Compound & Space group & System & Theory & Remark & Result \\
\hline
monoclinic HfO2 & P21/c & substitutional fluorine on the oxygen site adjacent to substitutional lutetium on the hafnium site, charge -1, spin 1/2, on the O site with 3 Hf at a mean 2.08 Å, about C1 symmetry, nucleus: Hf with 7 O at 2.04 to 2.24 Å, 3.53 Å from the atom with the most spin & HSE06 hybrid DFT & hardly checked against measurements for such a metal; the orbital term is left out, and may be large; the isotropic part lacks core polarization & isotropic component of the ¹⁷⁷Hf hyperfine tensor 12.3 MHz; ¹⁷⁷Hf anisotropic hyperfine parameter b (A∥ = a + 2b) -0.35 MHz \\
a-SiO2 (1.4 free OH nm⁻²) & - & etch step (*O)2SiF2 + HF(g) + H2O(g) → (*O)SiF3 + *OH + H2O(g) (HF breaking the Si-O back bond, with H2O as the proton's relay; once the site has reacted with 1 HF), Si site, starting coordination 2 F (1.58, 1.58 Å) + 2 O (1.59, 1.60 Å), rupture of the 1.60 Å bond, lateral cell area 1.45 nm² & HSE06-D3(BJ)//r2SCAN+rVV10 & one patch of a glass that a learned potential made; one site of one small amorphous model; the surface is metastable, as it has a lower form & theoretical HOMO–LUMO gap of the thin slab before the step, including surface states 7.01 eV; highest occupied level of the slab relative to the vacuum level before reaction -9.08 eV; vacuum-aligned LUMO level of the starting slab -2.07 eV; theoretical post-step slab gap (thin slab, incl. surface states, free of gaseous products) 7.09 eV; E_HOMO − E_vac of the slab (after the step, any gaseous product desorbed) -9.07 eV; position of the slab's lowest empty electronic level after the step and loss of any gaseous product (vacuum level set to zero) -1.98 eV \\